DFT results

Q: What does ωB97X-D3(BJ) give for gaseous MnCp(CO)(NCMe)⁺ (sextet, cation of: (acetonitrile)(carbonyl)(cyclopentadienyl)manganese) (remark: a ground state's spin is unsure)?
A: The Hirshfeld charge on the Mn atom is 0.45 e, the Hirshfeld charge on the cyclopentadienyl ligand is 0.02 e, the Hirshfeld charge on the carbonyl ligand is 0.20 e, the Hirshfeld charge on the acetonitrile ligand is 0.33 e, the Hirshfeld spin population on the Mn atom is 4.53 and the Hirshfeld spin population on the cyclopentadienyl ligand is 0.30.